When Hf on Si's site next to a vacancy of N in β-Si3N4 (space group P63/m) (charge +3, on the N site with 3 Si at 1.73 Å, atom: N with 2 Si at 1.72 to 1.73 Å and 1 Hf at 1.98 Å, 2.0 Å from the defect) is calculated with r2SCAN meta-GGA (remark: the vacancy's electrons may be shared out unevenly), the N Bader charge q (ground state) is -2.04 e and the change in N Bader charge relative to the perfect crystal is 0.27 e.

We ran r2SCAN meta-GGA on the yttrium–nitrogen complex (Y_Zr–N_O) in baddeleyite (zirconia) (charge +3, at a 3-fold site of O, C1 symmetry, local vibrational mode: the 2nd highest of 2, an asymmetric O-N-O stretch) and found that its fraction of the mode's kinetic energy localized on the defect's N atom is 0.60, its squared amplitude of the normalised mass-weighted eigenvector on one O atom at a distance of 1.37 Å from the defect N is 0.22 and its squared amplitude of the normalised mass-weighted eigenvector on one O atom at a distance of 1.35 Å from the defect N is 0.13.

When an In atom (bonded to 6 O; 3.63 Å from the defect) at an O vacancy holding one H (charge +1; as H on metal; the missing O was bonded to 3 Ga; nearest metals Ga at 1.8 Å, Ga at 1.8 Å, Ga at 3.3 Å, Ga at 3.4 Å and Ga at 3.4 Å) in amorphous 1:3:2 indium-gallium-zinc oxide is calculated with r2SCAN meta-GGA (remark: such values missed their lab check, which had only other elements; a learned potential made the glass), the indium-115 quadrupolar coupling C_Q is -258 MHz and the η_Q is 0.28.

When Ni(PF3)2 adsorbed on the Al-terminated NiAl(100) surface is calculated with rev-vdW-DF2, the Bader net charge Q_ads is -1.71 e, the ΔΦ upon adsorption (1 adsorbate per 1.0 nm²) is 0.58 eV and the top harmonic vibrational frequency of the adsorbed species is 836 cm-1.

When the reaction Ir(CH2CHCHCH2)(Cp)* → Ir(cyclo[CCHCHCHCH])(CH2CHCHCH2)* + H* on Ir(211) precovered with 1.6 (Cp) per nm² (1.82 nm² of surface per periodic cell) is calculated with rev-vdW-DF2 (remark: the barrier may be too high, as the path starts above the reactants' lowest state), the carbon-hydrogen distance in the activated complex (bond being broken) is 1.50 Å, the magnitude of the imaginary frequency at the transition state in the rigid-slab approximation is 830 cm-1, the total net Bader charge of the adsorbed species in the TS geometry is -0.45 e and the ZPE correction to the forward barrier is -0.20 eV.

When the first intermediate in the aqueous cleavage of the Sn-O bond of Sn(OH)3-OZn(OH)(H2O)2 (a cluster model of an oxide of In, Ga, Zn or Sn, such as IGZO or ITO) by HF with H3O⁺ (3 further explicit waters, etchant at 1 mol/L, its parts already together, a path on which the metal first binds the new group; at this point: with the bond whole and a new group other than water on the metal) is calculated with ωB97M-V/SMD//B3LYP-D4, the Wiberg bond order (WBO) of the tin–oxygen bond to the leaving group is 0.50.

When the gas-phase dissociation Zn(SMe)2⁺ → Zn(SMe) + SMe⁺ (rearranged) is calculated with ωB97M-V//ωB97X-D3(BJ) (remark: not checked against measurements), the dissociation energy D_0 is 2.44 eV.

We ran HISS on an N vacancy near the interface of SiO2 on polar GaN surfaces (0.7 Å deep in GaN from interface 2, the N-polar (000-1) face of GaN in contact with SiO2, coordinated by 3 Ga and 1 Si) (remark: one site in one model; a metastable level in HSE06; the defect moves or rebonds away from this site; includes a wider rearrangement of the stack; the same calculation in HSE06 missed its lab check) and found that its trap energy E_T − E_V for the +3/+2 transition, with respect to the GaN valence band is 2.60 eV.